Simulation summary

Calculations on Al(EtCp) adsorbed on Al/Ir-terminated IrAl(110) with detailed balance with unit sticking on r²SCAN+rVV10//rev-vdW-DF2 (remark: the same calculation in rev-vdW-DF2 missed its lab check on binding energies) yield a log10 of the desorption rate constant in s⁻¹ at 200 °C of -25.3, a log10 of the desorption rate constant in s⁻¹ at 300 °C of -17.8 and a log10 of the desorption rate constant in s⁻¹ at 400 °C of -12.5. With r²SCAN, we obtain for W at the Rh(111)‖3C-SiC(111) coincidence interface, SiC being Si-terminated (substituting for Rh 1.0 Å from the interface plane, one solute atom per 0.75 nm², matched at 4:3 surface cells, rotated by 30°, SiC strained by 0.7% and 0.7%) (remark: not checked against measurements; an idealized interface, with no sites tried inside the SiC) a segregation energy relative to a substitutional site in bulk Rh (negative = favorable segregation) of 0.36 eV. With r²SCAN+rVV10, we obtain for wurtzite GaN with Zn on 25% of the cation sites and Ti on 25% of the cation sites (stress-free, one quasi-random Ga24Zn12Ti12N48 cell, uniform polarization reversal through the layered hexagonal structure) (remark: not checked against measurements) an activation barrier for ferroelectric switching of 227.5 meV per formula unit, a relative energy of the reversed state (initial state = 0, dopants not redistributed) of 10.0 meV per formula unit and a half of the polarisation reversal 2P_s along the c-axis of 127.4 μC cm⁻². Calculations on scission of surface-bound Al(CH₃)₂Cl into surface-bound Al(CH₃)Cl and CH₃ on Co(0001) with harmonic transition-state theory on r²SCAN+rVV10//rev-vdW-DF2 (remark: the same calculation in rev-vdW-DF2 missed its lab check on barriers; it probably has a faster way to split; only an estimate, as no saddle converged; a reactant or product has no intact minimum) yield a log10 of the backward rate constant in site⁻¹ s⁻¹ at 300 °C and unit coverages of -2.1. With rev-vdW-DF2, we obtain for an ordered monolayer of the carboxylic acid C9H18O2 (R-COOH → RCOO* + ½ H2, R = octyl) on clean molybdenum (110) surface (3.58 molecules/nm², 1 per cell) (remark: this kind of calculation missed its lab check; such changes were mostly too negative; a carboxylate has bent over, and binds through its carbon too) a work function change upon coating of -0.93 eV. With HSE06 on r²SCAN geometries, we obtain for an O atom (bonded to 1 In and 3 Zn; 3.55 Å from the defect) at interstitial H (charge +1; as a hydroxyl; nearest metals Zn at 2.4 Å, Zn at 2.6 Å, Zn at 2.9 Å, In at 2.9 Å and In at 3.4 Å) in a-In–Ga–Zn–O with cation ratio In:Ga:Zn = 1:1:2 (remark: such values missed their lab check; a learned potential made the glass; the sign means little, as η is near 1) a C_Q(¹⁷O) of -1.16 MHz. With PBEsol on r²SCAN+rVV10 geometries, we obtain for a (111)-stacked superlattice of perovskite-structured SrTiO₃ and LaScO₃ (alternating 3 and 1 cation layers, stress-free, space group P1, pseudocubic axes with a ≤ b ≤ c) (remark: this method missed its lab check; its symmetry isn't settled) an electronic dielectric constant along a of 5.72, a high-frequency dielectric constant along b of 5.76 and an ε∞ (E ∥ c) of 5.74. Calculations on the gas-phase dissociative electron attachment e⁻ + Ir(acac)(cod) → Ir(cod) + acac⁻ (acac: acetylacetonato, cod: 1,5-cyclooctadiene) with B2GP-PLYP-D3(BJ)//ωB97X-D3(BJ) (remark: not checked against measurements) yield a 0 K thermochemical threshold energy of 2.52 eV. With ωB97M-V//ωB97X-D3(BJ), we obtain for cleavage of free SeOBr₂⁺ into SeBr₂ and O with the charge retained on the O fragment (remark: not checked against measurements) a dissociation energy D_0 of 6.85 eV. With transition-state theory on rev-vdW-DF2//r²SCAN+rVV10, we obtain for the reaction Ru(tmm)(CO)3 → C7H5O3Ru* + H* (by C-H scission, with the H going to the surface's N; Ru(tmm)(CO)3 = tricarbonyl(trimethylenemethane)ruthenium) on clean (100)-oriented TiN surface (cell footprint 1.16 nm², gas pressure set to 10 Pa) (remark: this method missed its lab check on sticking probabilities; the product can fall back, so it assumes a further step that takes 1 s; with estimated vibrations) a log10 of net reaction events per site per second at 150 °C, disregarding competing reactions of -20.8, a log10 of net reaction events per site per second at 250 °C, disregarding competing reactions of -19.8, a log10 of net reaction events per site per second at 350 °C, disregarding competing reactions of -19.1 and a log10 of net reaction events per site per second at 450 °C, disregarding competing reactions of -18.6. With LAK, we obtain for LuTe₃ (Cmcm, orthorhombic) (r2SCAN cell and atomic positions, with b > c > a) (remark: without dispersion, so weakly bound layers or chains may lie too far apart) a (ρ₀λ)_a, constant mean free path of 14.0 ×10⁻¹⁶ Ω m², a resistivity–mean free path product for transport along b, constant-λ approximation of 3420 ×10⁻¹⁶ Ω m², a (ρ₀λ)_c, constant mean free path of 14.0 ×10⁻¹⁶ Ω m² and a resistivity times electron mean free path (same λ for all states, from the directional mean of the conductivity) of 20.9 ×10⁻¹⁶ Ω m². Calculations on a substrate-free HfO₂ film 8 cation layers thick, cut parallel to the (112) plane of the tetragonal P42/nmc crystal (indexed with a = 3.6 Å, b = 3.6 Å, c = 5.2 Å, no adsorbates) with r²SCAN+rVV10 (remark: not checked against measurements; it may have no barrier to the lower form; only metastable) yield a cation sublattice layer spacing L7–L8 (L1 at the face with the higher vacuum level E_vac) of 1.365 Å. With ωB97X-D3(BJ), we obtain for the pre-reaction complex of the gas-phase oxidative addition RhCl(PF₃) + H₂O → RhH(OH)Cl(PF₃) (triplet electronic state) a S − ΣS(free reactants) at 298 K, 1 bar of -119.7 J/(mol K), a total Hirshfeld charge of the reactant 1 fragment of -0.09 e and a total spin population on the atoms of the first reactant of 1.93. With r²SCAN, we obtain for a Ga atom (bonded to 4 O; 3.51 Å from the defect) at interstitial H (charge +1; as a hydroxyl; nearest metals Zn at 2.5 Å, In at 2.7 Å, In at 2.8 Å, In at 3.2 Å and In at 3.2 Å) in a-In–Ga–Zn–O with cation ratio In:Ga:Zn = 2:1:1 (remark: such values missed their lab check; a learned potential made the glass) a ⁷¹Ga C_Q of 11.6 MHz and a quadrupolar asymmetry parameter ηQ of 0.70. Calculations on amorphous indium gallium zinc oxide (In:Ga:Zn = 5:1:3 in atomic ratio) with interstitial fluorine (site-averaged, EF at the CBM, relative to ½F₂) with r²SCAN (remark: a learned potential made the glass; not checked against measurements) yield a defect formation energy E^f[X^q] for q = -1 of -2.90 eV. Calculations on Bi on P's site in zinc-blende InP (F-43m) (neutral, 1e20 defects/cm³) with r²SCAN + T-matrix and Boltzmann transport (remark: this method missed its lab check) yield a phonon thermal conductivity kph at 300 K for a Casimir length of 20 nm of 3.76 W/(m·K), a phonon thermal conductivity kph at 300 K for a Casimir length of 100 nm of 7.87 W/(m·K) and a phonon thermal conductivity kph at 300 K for a Casimir length of 1000 nm of 13.8 W/(m·K). With HSE06 on r²SCAN+rVV10 geometries, we obtain for polar o-Hf₀.₅Zr₀.₅O₂ co-doped on the cation sublattice with Lu (12.5%) and Nb (12.5%) (stress-free, one Hf₁₂Zr₁₂Lu₄Nb₄O₆₄ SQS, homogeneous ferroelectric reversal, oxygen shifting across the cation planes via the Pbcm phase) a theoretical bandgap energy (at the transition state) of 4.54 eV. With r²SCAN-D4//ωB97X-D3(BJ), we obtain for the gas-phase dissociative ionization e⁻ + TiCl3(NHtBu) → TiCl2(NHtBu)⁺ (rearranged) + Cl + 2 e⁻ (remark: not checked against measurements) a 0 K thermochemical threshold energy of 11.49 eV. Calculations on a silicon-on-ruthenium antisite defect in Ru₂Si (Pnma, orthorhombic) (Wyckoff multiplicity 4, site symmetry .m., lowest-energy configuration found) with r²SCAN yield a defect relaxation volume (96-site supercell) of -0.3 Å³ and a QTAIM charge of the Si antisite atom of 0.48 e. Calculations on Rh on Si's site in Si2ON2 (Cmc21) with r²SCAN with HSE06 band edges (remark: less sure for a partly filled d or f shell; an unsure finite-size correction; the host's gap may be too narrow) yield a (2-/3-) CTL above the VBM of 5.08 eV, a (2-/3-) CTL below the CBM of 1.53 eV, a (3-/4-) CTL above the VBM of 6.00 eV and a (3-/4-) CTL below the CBM of 0.62 eV. With r²SCAN, we obtain for boron incorporated on the aluminum sublattice neighboring interstitial nitrogen in wurtzite AlN (P6₃mc, hexagonal) (charge -1, atom: N with 1 B at 1.47 Å, 1 N at 1.49 Å and 3 Al at 1.97 to 2.16 Å, part of the defect) a N Bader charge q (ground state) of -1.57 e and a change in N Bader charge relative to the perfect crystal of 0.83 e. Calculations on the seventh transition state in the aqueous cleavage of the Si-N bond of Si(NH2)2F-NHSiH3 (a cluster model of silicon nitride) by HF (6 further explicit waters, etchant at 1 mol/L, associative path; at this point: Si-N breaks) with B3LYP-D4/C-PCM yield a d(Si–N) for the bond to the leaving group of 2.637 Å and an abs(ν_imag) of 122 1/cm. With r²SCAN, we obtain for the Σ9 (114)[1-10] symmetric tilt grain boundary in bcc W (pulled along its normal at 0 K with the lateral lattice held, 34-site bicrystal 4.5 Å across at its narrowest with boundaries 13 Å apart, 520 eV cutoff, strain counted from the clean bicrystal's length) a distance between the W-W neighbours that the load stretches most (at the highest stress) of 4.12 Å, a radius of the largest void, to the nearest nucleus (at the highest stress) of 2.5 Å and a largest lateral slip between neighbouring atoms (at the highest stress) of 0.4 Å. With PW6B95-D3(BJ)//ωB97X-D3(BJ), we obtain for the gas-phase protolysis Cu(acac)2 + CH3OH → Cu(CH3O)(acac) + Hacac (Hacac: acetylacetone (enol), acac: acetylacetonate) (remark: the same calculation in ωB97M-V missed its lab check on transition metals' reaction enthalpies) a 298 K reaction enthalpy of 102.5 kJ mol⁻¹.